With GGA-PBEsol, we obtain for Cd5SSe2Te2 [R3m] a lowest optical phonon at the zone centre (negative if imaginary) of 21.76 cm⁻¹.
With vdW-DF2, we obtain for In2CS [R3m] a lowest optical phonon at the zone centre (negative if imaginary) of 61.61 cm⁻¹.
Calculations on Lu2RuCoC2 [Pmmm] with MACE-MPA-0 (machine-learned potential) yield a lowest optical phonon at the zone centre (negative if imaginary) of 69.69 cm⁻¹.
With GGA-PBEsol, we obtain for RbNbO3 [Amm2] (on the lattice of KNbO3) a lowest optical phonon at the zone centre (negative if imaginary) of -42.47 cm⁻¹.
Calculations on cubic CsHgCl3 [Pm-3m] with MACE-MPA-0 (machine-learned potential) yield a lowest optical phonon at the zone centre (negative if imaginary) of 37.18 cm⁻¹.
Calculations on Ga4TeSe2S [P3m1] with SevenNet-l3i5+D3(BJ) (machine-learned potential) yield a lowest optical phonon at the zone centre (negative if imaginary) of 14.66 cm⁻¹.
Calculations on β1-NiZn with GGA-PBE yield a lowest optical phonon at the zone centre (negative if imaginary) of 207.0 cm⁻¹.
Calculations on MgSnN2 (magnesium tin nitride) [P3m1] (external pressure of 5 GPa) with GGA-PBEsol yield a lowest optical phonon at the zone centre (negative if imaginary) of 121.5 cm⁻¹.
With PET-OMAD-S (machine-learned potential), we obtain for InAl2BP4 [P3m1] a lowest optical phonon at the zone centre (negative if imaginary) of 49.34 cm⁻¹.
Calculations on Sb2Te3 (diantimony tritelluride) [R-3m] with PBE+D3(BJ) yield a lowest optical phonon at the zone centre (negative if imaginary) of 52.02 cm⁻¹.
With GGA-PBEsol, we obtain for AlBN2 [Cm] (ε_biax = +1.6% in the (100) plane, all other strains zero) a lowest optical phonon at the zone centre (negative if imaginary) of 247.5 cm⁻¹ and a mean electronic relative permittivity of 5.056.
With optB88-vdW, we obtain for HfGeN2 [P4/mmm] a lowest optical phonon at the zone centre (negative if imaginary) of -81.91 cm⁻¹.